When the (101) facet of L10 PtNi in P4/mmm (slab: large) is calculated with RPBE, the O adsorption energy (RPBE) is 0.87 eV.